Simulation summary

Task: estimate the r2SCAN result for a (213) slab of chalcopyrite BeSnAs$_2$ (remark: may be polar).
Answer: E$_{surf}$ 0.96 J m⁻²

Task: estimate the r2SCAN result for the (11-1) surface of V8MoCr2 in C2/m.
Answer: E$_{surf}$ 2.81 J m⁻²

Q: What does r2SCAN+rVV10 give for a (001) slab of orthorhombic barium chloroiodide (BaICl) in #62?
A: The E$_{surf}$ is 0.19 J m⁻².

Q: What does r2SCAN give for the (10-11) surface of delta-AuSn in P63/mmc?
A: The E$_{surf}$ is 0.65 J m⁻².